When Ba<sub>3</sub>Pu<sub>2</sub>MoO<sub>9</sub> (space group Pc) is calculated with r2SCAN+U, the mean Bader charge (Ba) is 1.58 e, the mean Bader charge (Pu) is 2.39 e, the mean Bader charge (Mo) is 2.34 e and the mean Bader charge (O) is -1.32 e.